Computed values

Q: What does optB86b-vdW on r²SCAN geometries give for dissolved Zn in titanium disilicide (TiSi2) (space group Cmcm) (chemical-potential range limited by precipitation of the pure elements or by vacancies forming spontaneously, without other compounds as competing phases) (remark: the same calculation in r2SCAN missed its lab check)?
A: The equilibrium activation energy of diffusion by Si vacancies, from its most stable site (Ti-rich) is 0.82 eV and the equilibrium activation energy of diffusion by Si vacancies, from its most stable site (Si-rich) is 1.67 eV.